Computed values

Within RS-DDH, a neutral vacant B site (VB) (site 1 of 2) in Al3B4ErO12 [R32] (40-atom cell) is found to have a net spin moment of the cell of 9 μB and a largest spin moment on one atom of 2.977 μB.
K on the Y site (KY) in M-yttrium orthotantalate (1 in 8) was studied in LDA, where its net spin moment of the cell equals 2 μB and its largest spin moment on one atom equals 0.577 μB.
A neutral vacant Sr site (VSr) (site 1 of 4) in strontium zirconium oxide Sr4Zr4O11 [P1] (38-atom cell) was studied in r2SCAN+D3(BJ), where its net spin moment of the cell equals 2 μB and its largest spin moment on one atom equals 0.052 μB.
Within r2SCAN+rVV10, Co on the Al site (CoAl) in tungsten aluminum oxide WAlO4 [C2/m] (25% Co) (remark: doubtful: the moment doesn't fit the electron count, so bands are partly filled on this k-mesh) is found to have a net spin moment of the cell of 2.5 μB and a largest spin moment on one atom of 2.392 μB.
Ge on the Sb site (GeSb) in AsK2Li4Sb [Pmm2] (1 in 4) was studied in AM05 (remark: doubtful: the moment doesn't fit the electron count, so bands are partly filled on this k-mesh), where its net spin moment of the cell equals 0.777 μB and its largest spin moment on one atom equals 0.175 μB.
A neutral N interstitial in ZrNb2Fe9 [R-3m] (36-atom cell) was studied in HSE06, where its net spin moment of the cell equals 59.39 μB and its largest spin moment on one atom equals 2.849 μB.
Within r2SCAN+D3(BJ), a neutral Ga vacancy (site 2 of 2) in InGa3Al2N6 [P2] (24-atom cell) is found to have a net spin moment of the cell of 3 μB and a largest spin moment on one atom of 0.531 μB.
Vanadium on the Hf site in hafnium zirconium titanium selenide Hf2ZrTiSe8 [P2/m] (1 in 6) was studied in r2SCAN+D3(BJ) (remark: doubtful: the moment doesn't fit the electron count, so bands are partly filled on this k-mesh), where its net spin moment of the cell equals 1.468 μB and its largest spin moment on one atom equals 1.583 μB.